Pt migration along the Ti-terminated Ir(111)/TiN(111) coincidence interface, matched at 16:13 surface cells, rotated by 13.9°, TiN strained by 0.8% and 0.8% by r²SCAN (remark: this method missed its lab check; an idealized interface; metastable, as the host can rebuild around the defect) => energy of the Pt_Ir–v_Ir pair above the most favourable Pt configuration there 1.21 eV